Simulation summary

compound, space group, method, result
orthorhombic MnThB2, Pnma, r2SCAN, largest atomic moment 2.60 μB; magnetisation 0.00 T; size of the spin polarisation at Fermi level 0.00 %; lead of parallel spins over the best other order -116 meV per magnetic atom
orthorhombic BeZnSe2, Pmn2_1, HSEsol, volume 19.4 Å³ per atom